DFT results

crystal, symmetry, system, functional, remark, result
monoclinic In2CuPd8, No. 12, "(100) surface plane, 13.3 Å thick film", r²SCAN+SOC, -, density of states within about 0.2 eV of the Fermi level 0.542 states/eV per atom
tetragonal Ag4Au4Pt, No. 139, "(001) surface plane, 4.1 Å thick film", r2SCAN, "doubtful: the k-mesh, or the interpolation on it, may be too coarse", density of states within about 0.2 eV of the Fermi level 0.224 states/eV per atom
hexagonal SnRh2Y, No. 194, "(10-10) surface plane, 7.7 Å thick film", HSE06, -, density of states within about 0.2 eV of the Fermi level 0.610 states/eV per atom
monoclinic ordered WGe0.5Si1.5, No. 11, "(001) surface plane, 7.9 Å thick film", HSE06, -, density of states within about 0.2 eV of the Fermi level 0.345 states/eV per atom
tetragonal In6Co4Ca, No. 121, "(001) surface plane, 4.8 Å thick film", HISS, -, density of states within about 0.2 eV of the Fermi level 0.328 states/eV per atom; spin polarisation near the Fermi level 24.79 %; largest spin moment on one atom 1.941 μB
VPd, P4/nmm, -, LDA, -, density of states within about 0.2 eV of the Fermi level 1.042 states/eV per atom
orthorhombic Cu3Sr2O5, No. 65, "(100) surface plane, 5.8 Å thick film", PBEsol, -, density of states within about 0.2 eV of the Fermi level 0.395 states/eV per atom
monoclinic Al3Sc2Ge2, No. 12, "(100) surface plane, 4.8 Å thick film", r²SCAN+SOC, -, density of states within about 0.2 eV of the Fermi level 0.548 states/eV per atom